Relaxed structures from a DFT study of the aqueous cleavage of the Si-O bond of Si(NHSiH3)(OSiH3)(OH)-OSiH3 (a cluster model of silicon oxynitride) by HF; 3 further explicit waters

They can include metastable forms and fragments. Learned potentials proposed many of the starting structures.

The reactants' complex (1 F, 18 H, 1 N, 6 O and 4 Si atoms, singlet), relaxed in B3LYP-D4 in a continuum of water:
30
pbc="F F F"
O 0.559 -1.549 -0.601
Si -0.092 -0.637 0.592
N 0.836 0.753 0.908
Si 1.209 1.459 2.445
O -0.19 -1.474 1.987
Si -1.171 -2.054 3.175
O -1.618 -0.322 0.107
Si -2.734 0.821 -0.278
F 2.052 1.644 -1.754
O -0.04 1.468 -2.896
O 3.015 -0.922 -1.411
O -0.581 -1.124 -3.068
H 1.518 -1.399 -0.838
H 1.259 1.208 0.094
H 1.563 2.884 2.234
H 0.031 1.362 3.342
H 2.35 0.795 3.131
H -2.47 -1.339 3.159
H -0.497 -1.842 4.476
H -1.399 -3.503 2.962
H -3.202 0.591 -1.665
H -3.881 0.701 0.654
H -2.143 2.176 -0.166
H 1.147 1.57 -2.274
H 0.007 1.849 -3.787
H -0.284 0.501 -3.015
H 3.702 -0.936 -0.726
H 2.825 0.028 -1.562
H -0.239 -1.392 -2.182
H -1.531 -1.314 -3.043

An intermediate (1 F, 18 H, 1 N, 6 O and 4 Si atoms, singlet), relaxed in B3LYP-D4 in a continuum of water:
30
pbc="F F F"
O -1.02 0.585 1.22
Si -0.135 0.225 -0.419
N -1.075 -1.225 -0.558
Si -1.233 -2.172 -2.012
O -0.675 1.705 -0.925
Si -0.468 2.62 -2.278
O 1.307 0.21 0.401
Si 2.855 -0.193 0.014
F 0.632 -0.112 -1.929
O 0.262 -3.04 1.339
O -0.339 -1.075 3.146
O -0.732 3.078 2.069
H -0.926 1.531 1.538
H -1.869 -1.3 0.078
H 0.024 -2.886 -2.339
H -1.649 -1.381 -3.198
H -2.288 -3.182 -1.74
H -1.053 1.957 -3.469
H -1.173 3.903 -2.044
H 0.968 2.895 -2.524
H 3.652 -0.096 1.261
H 2.932 -1.582 -0.501
H 3.422 0.737 -0.993
H -0.758 -0.015 1.989
H 1.198 -3.17 1.125
H -0.091 -2.479 0.612
H -0.027 -1.845 2.607
H 0.446 -0.76 3.621
H -0.704 3.683 1.31
H -1.485 3.384 2.599
